At the r2SCAN molecular dynamics level, a knocked-on antimony atom in GaSb (space group F4̄3m) (PKA bonded to 4 Ga, 144-atom supercell, T = 0 K, recoil about 3° off [100] and 52° from the direction to a bonded neighbor, impact parameter 2.0 Å with the Ga atom 4.7 Å ahead) shows a maximum PKA displacement at a recoil energy of 6.91 eV of 1.87 angstrom, a maximum PKA displacement at a recoil energy of 8.29 eV of 2.37 angstrom, a maximum PKA displacement at a recoil energy of 9.95 eV of 3.14 angstrom, a maximum PKA displacement at a recoil energy of 11.9 eV of 3.66 angstrom, a maximum PKA displacement at a recoil energy of 13.1 eV of 4.25 angstrom and a maximum PKA displacement at a recoil energy of 14.3 eV of 4.97 angstrom.